Simulation summary

Q: What does BLYP give for Rb2AgAsF6 (Fm-3m)?
A: The calculated bandgap is 2.33 eV.

Task: estimate the r²SCAN result for Zn2Sc3Y3N2 (R-3m, #166).
Answer: formation energy from the elements -0.99 eV/atom

Q: What does HSE06+BSE give for Ti2ZrSrO7 (C2, #5) (constrained to the CaZrTi2O7 lattice)?
A: The binding energy E_bind of the lowest momentum-direct exciton is 0.979 eV, the E_X (lowest bright state) is 4.567 eV and the refractive index n at 589 nm with electron-hole interaction is 2.146.

Q: What does LDA (VWN) give for TiTe2 (Pa-3, #205) (remark: doubtful: the result may owe much to the strain of another method's geometry)?
A: The magnetic moment per atom is 0.25 Bohr magnetons per atom.

Task: estimate the PBEsol+SOC result for FeTiN (P4/nmm, #129).
Answer: magnetic moment per atom 0.75 Bohr magnetons per atom

Q: What does r²SCAN give for ScHfNO2 (Imma) (at 2.5 GPa)?
A: The lattice constant a is 5.584 Å, the b is 8.013 Å, the c lattice constant is 5.354 Å, the crystallographic density D_x is 7.470 g cm⁻³, the average nearest-neighbor distance is 2.039 Å and the Sc-site bond length averaged over the 5 nearest neighbours is 2.201 Å.

Q: What does LDA give for TlGaFe6 (P4/mmm, #123) ((001) in-plane biaxial strain of +0.75%)?
A: The magnetic moment per atom is 1.70 Bohr magnetons per atom.

Q: What does r²SCAN give for Al2ScC6 (P6/mmm, #191) (constrained to the ScAl2B6 lattice)?
A: The density of states within about 0.2 eV of the Fermi energy is 0.351 states/eV per atom.

Q: What does HISS give for GaAlCu6Sr4 (Fmm2, #42)?
A: The density of states within about 0.4 eV of the Fermi energy is 0.451 states/eV per atom.

Task: estimate the HSE06 result for Cu5Ag (R32, #155).
Answer: formation energy from the elements 0.06 eV/atom

Q: What does HSE06 give for CdSe (P42/mnm) (+4.5% biaxial strain in the (100) plane, other dimensions held) (remark: doubtful: two programs disagree under PBEsol)?
A: The strain energy per atom is 36.27 meV atom⁻¹.

Task: estimate the HSE06 result for TiLi4S4 (I-42m, #121).
Answer: formation energy from the elements -1.44 eV/atom